| crystal | space group | case | theory | DOS near EF (about ±0.4 eV) [states/eV per atom] |
|---|---|---|---|---|
| Rh3Nb | Pm-3m, No. 221 | tantalum replacing rhodium, 8.33% Ta substitution | HISS | 0.427 |